Q: What does r²SCAN+rVV10 give for the reaction Sc-O + H2O → Sc-OH + H-O of one molecule with one Sc-O bond in amorphous Sc2O3 (at one 2.11 Å bond picked for a low transition state and for a low product, with the attacked Sc bonded to 6 O, and the leaving O to 4 Sc at angles of 101°, 104° and 113° to the bond, with the molecule beside it, before it reacts) (remark: a learned potential made the glass)?
A: The interatomic distance from the attacked Sc center to the leaving-group O is 2.10 Å, the separation between the Sc under attack and the incoming molecule's O is 2.18 Å, the separation between the incoming molecule's O and the transferred H is 1.05 Å and the distance d(O–H) between the leaving and transferred atoms is 3.50 Å.